Task: estimate the HSE06 result for the CoCu2Br4 (101) surface in I-42m, no. 121 (14.8 Å thick layer).
Answer: electron affinity 3.79 eV